HSE06 predicts that a sheet of Zr2N2ClBr [R3m] (1 layer) has a calculated minimum direct band gap of 3.205 eV.

HSE06 predicts that Na₂Si₂Se₅ [Cmcm, #63] has a calculated widest band gap in the vicinity of the Fermi level of 3.580 eV and a calculated highest occupied to lowest unoccupied eigenvalue gap of 3.580 eV.

LDA gives a 2D sheet of Bi₃SbSe₃Te₃ [Pm, #6] (1 layer) an effective mass of electrons of 0.10 m0.

HSE06@PBE predicts that the (101) face of KInTe₂ (potassium indium telluride) [I4/mcm, #140] (11.4 Å film) has a calculated energy gap of 1.97 eV.

PBE predicts that a Sn atom occupying an In lattice site in In₂GaTe₃ (indium gallium telluride) [P3̄m1, #164] (12.5% Sn) has a DOS within ~0.4 eV of EF of 0.452 states/eV per atom.

PBE+D3(BJ) gives a Cl atom occupying a Se lattice site (site 1 of 3) in Bi₂Y₂Se₃Te₃ [P1, #1] (1 in 9) an a-axis lattice constant of 4.183 angstrom, a b lattice parameter of 7.231 angstrom, a lattice parameter c of 10.34 angstrom, an average distance from the dopant site to its 6 nearest neighbors of 3.196 angstrom and a ΔV_atom/V_atom of 0.495 %.

PBE predicts that the (010) face of M'-yttrium tantalate (16.6 Å film) has a surface energy per unit area of 0.58 J m⁻².

r²SCAN gives Al₃PbSr₂Ge₃H₃ [R3, #146] a ΔEf of -0.36 eV/atom.

LDA gives a 2D sheet of ordered Zr₀.₅Ti₀.₅Te₂ (remark: doubtful) a WF of 5.15 eV.

PBEsol gives a (110) film of LiAg (about 13 Å thick, with Zr for the outermost Li) a WF of 3.47 eV.

LDA predicts that the (001) face of rocksalt magnesium sulfide [Fm3̄m, #225] (7.8 Å film) has a calculated minimum direct band gap of 2.947 eV.

PBE+D3(BJ) predicts that the (001) face of alpha-cristobalite silica (21.1 Å film) has an ionization energy of 8.09 eV. When SiO2 (amorphous) is measured, the ionisation energy is 9.4 eV.

PBEsol gives Ta₂GaAlSr₄O₁₂ [P4/m, #83] an atomic volume of 12.1 Å³/atom.

HSE06@PBE gives a Te atom occupying an I lattice site in a sheet of NbS₂I₂ (8.33% Te) an ionization energy of 5.77 eV.

PET-OMat-S (machine-learned potential) gives W₂P₃N [Cm, #8] an isotropic shear modulus μ (Hill approximation) of 86.19 GPa, a Young's modulus (Voigt–Reuss–Hill average) of 221.6 GPa, a maximum phonon frequency at Γ (simulation cell) of 647.3 1/cm, an enthalpy of mixing ΔH_mix from the P6̄m2 end members WN₂ and WP₂ of 125.5 meV atom⁻¹, a Poisson's ratio νH in the Hill approximation of 0.286 and a vL (polycrystal) of 5.667 km/s.

PBE0@PBE predicts that the (11-20) surface of InAlSb2 [R3m] (9.1 Å film) has an electron affinity of 3.37 eV.

PBE predicts that the (100) face of iridium oxide [P4₂/mnm, #136] (13.5 Å film) has a calculated energy gap of 0.00 eV. As measured, bulk IrO2 (rutile, P42/mnm) has a band gap of 0 eV (metallic, no gap).

PBE predicts that a 2D sheet of Sn₂GeTe₃Se₃ has a DOS within ~0.4 eV of EF of 0.389 states/eV per atom and a mixing energy relative to isostructural Sn₂GeSe₆ and Sn₂GeTe₆ sheets of 26.98 meV atom⁻¹.

PBEsol gives the (110) face of intermetallic TaRuNiAl [P4mm, #99] (6.4 Å film) a WF of 4.58 eV.

LDA predicts that a Ta atom occupying a Nb lattice site in NbSiC₂ [P6₃mc, #186] (1 in 8) has a DOS within ~0.4 eV of EF of 0.390 states/eV per atom.

PBEsol gives SnPb2GeSe4 [P4/mmm] a ΘD (elastic) of 237.9 K.

LDA gives a P atom occupying a Se lattice site in TaWS₃Se [P3m1, #156] (1 in 4) (remark: doubtful) a DOS within ~0.4 eV of EF of 0.471 states/eV per atom.

vdW-DF2 gives the (10-10) surface of MnSb [P63/mmc] (10.3 Å film) a calculated energy gap of 0.00 eV.

r²SCAN gives the (101) face of cupric oxide [P4₂/mmc, #131] (7.7 Å film) a surface energy per unit area of 0.81 J m⁻².